Computed values

With PBEsol on rescaled r²SCAN geometries, we obtain for a free-standing (10-10) nanofilm (thickness 1.78 nm) of NTa in No. 187 (asymmetric slab of 14 atomic layers, Ta-terminated top surface) (remark: this method missed its lab check on elements' work functions) a WF (avg. of top and bottom faces) of 5.43 eV. Calculations on dissociative electron attachment to gas-phase H2NCH2CH2NH2 yielding CH2NH2⁻ + CH2NH2 (parent molecule: ethylenediamine) with ωB97M-V//ωB97X-D3(BJ) (remark: not checked against measurements) yield a thermodynamic threshold (T = 0 K) of 3.70 eV. With ωB97M-V//ωB97X-D3(BJ), we obtain for the gas-phase dissociation Pd(hfac)2⁻ → Pd(hfac)⁻ + hfac (hfac: hexafluoroacetylacetonato) (remark: not checked against measurements) a D(0 K) of 4.40 eV. Calculations on the reaction CH3N(CH3)CH2C(CH3)O* → CH3CCH2N(CH3)CH3* + O* on Al/Ni-terminated NiAl(110) with RPBE//rev-vdW-DF2 (remark: the reactant is unbound in this method, so this means little) yield a forward barrier Ea,fwd, referenced to the adsorbed reactant of 0.55 eV.